Computed values

compound & symmetry & theory & average volume per atom [Å3/atom] \\
\hline
VZrCN & P4/nmm, #129 & MACE-MPA-0 (machine-learned potential) & 11 \\